Calculated properties

According to DD-PBE0 on r2SCAN geometries, Li_i in a-C:H with 36 at.% H (EF halfway between the valence and conduction band edges) (remark: not checked against measurements; the glass is a bond-switching model; no lower charge was tried) has an equilibrium charge state of 1 e.
At the r2SCAN+rVV10 on r2SCAN geometries level, K_i in amorphous ZrO2 (EF halfway between the valence and conduction band edges) (remark: not checked against measurements; a learned potential made the glass) shows an equilibrium charge state of 1 e.
According to HSE06 on r2SCAN geometries, an extra Na atom in amorphous Al2O3 (Fermi level at mid-gap) (remark: not checked against measurements; a learned potential made the glass) has an equilibrium charge state of 1 e.
At the PBEsol on r2SCAN geometries level, Tl_i in amorphous SiO2 (EF halfway between the valence and conduction band edges) (remark: not checked against measurements; a learned potential made the glass) shows an equilibrium charge state of 1 e.
According to PBEsol on r2SCAN geometries, an extra Rb atom in fluorosilicate glass (SiOF) with 7% F (Fermi level at mid-gap) (remark: not checked against measurements; the glass is a bond-switching model) has an equilibrium charge state of 1 e.
At the r2SCAN+rVV10 on r2SCAN geometries level, Na_i in amorphous MgSiO3 (EF halfway between the valence and conduction band edges) (remark: not checked against measurements; a learned potential made the glass) shows an equilibrium charge state of 1 e.
According to r²SCAN, Li_i in amorphous Y2Si2O7 (EF halfway between the valence and conduction band edges) (remark: not checked against measurements; a learned potential made the glass) has an equilibrium charge state of 1 e.
At the r2SCAN+rVV10 on r2SCAN geometries level, Ru_i in amorphous Ta3N5 (EF halfway between the valence and conduction band edges) (remark: not checked against measurements; a learned potential made the glass) shows an equilibrium charge state of 2 e.
According to HSE06 on r2SCAN geometries, interstitial Ta at the Frank partial of interstitial type in Si (space group Fd-3m) (Burgers vector 1/3⟨111⟩, line along ⟨110⟩, fault plane (111), core structure: 5/7 ring, with every atom fourfold, one defect per 15.4 Å of line) (remark: not checked against measurements) has a most stable charge state at the dislocation core with the Fermi level at mid-gap of 0.00 e, a most stable charge state in the bulk with the Fermi level at mid-gap of 0.00 e, a (+1/0) transition level above the bulk valence band maximum for the defect at the dislocation core of 0.46 eV, a charge transition level ε(+2/+1) in the bulk, relative to the VBM of 0.38 eV, a charge transition level ε(+1/0) in the bulk, relative to the VBM of 0.55 eV and a charge transition level ε(0/-1) in the bulk, relative to the VBM of 0.98 eV.
According to r2SCAN+rVV10 on r2SCAN geometries, an extra Mo atom in amorphous SiOₓ with x = 1.5 (EF halfway between the valence and conduction band edges) (remark: not checked against measurements; the glass is a bond-switching model; no lower charge was tried) has an equilibrium charge state of 0.00 e.
At the DD-PBE0 on r2SCAN geometries level, an extra Li atom in borosilicate glass with four B to 15 Si (Fermi level at mid-gap) (remark: not checked against measurements; the glass is a bond-switching model) shows an equilibrium charge state of 1 e.
At the HSE06 on r2SCAN geometries level, Al_i in amorphous InGaZnO4 (EF halfway between the valence and conduction band edges) (remark: not checked against measurements; a learned potential made the glass) shows an equilibrium charge state of 3 e.
According to r2SCAN+rVV10 on r2SCAN geometries, Ga_i in amorphous Si3N4 (EF halfway between the valence and conduction band edges) (remark: not checked against measurements; a learned potential made the glass; the guest binds to a flaw of the glass in some cells) has an equilibrium charge state of 1 e.
At the DD-PBE0 on r2SCAN geometries level, Al_i in amorphous Y2Si2O7 (EF halfway between the valence and conduction band edges) (remark: not checked against measurements; a learned potential made the glass) shows an equilibrium charge state of 3 e.
At the PBEsol on r2SCAN geometries level, K_i in amorphous MgAl2O4 (EF halfway between the valence and conduction band edges) (remark: not checked against measurements; a learned potential made the glass) shows an equilibrium charge state of 1 e.
According to r2SCAN+rVV10 on r2SCAN geometries, an extra Ag atom in amorphous SiO2 (Fermi level at mid-gap) (remark: not checked against measurements; a learned potential made the glass) has an equilibrium charge state of 1 e.